Compound  System  Theory  Remark  ΔE<sub>B</sub>(In 1s, initial state) with respect to the pristine-film In average [eV]  In 1s binding energy shift without final-state effects, relative to the same atom in the absence of the defect [eV]
reduced-density amorphous InGaZnO<sub>4</sub> (ρ = 5.53 g cm⁻³)  In atom (bonded to 6 O; to 5 O without the defect; 2.60 Å from the defect) at interstitial H (charge +1; as a hydroxyl; nearest metals In at 2.6 Å, In at 2.7 Å, Zn at 2.8 Å, Zn at 3.0 Å and In at 3.1 Å)  r2SCAN meta-GGA  not checked against measurements; a learned potential made the glass; without the cell's charged background, about 0.2 eV higher per unit of positive charge; with the core hole its sign may differ  0.06  0.12